Simulation summary

Formula & Space group & Theory & Surface formation energy [J/m²] \\
\hline
orthorhombic La4310 (010) & Cmce, No. 64 & r2SCAN & 1.00 \\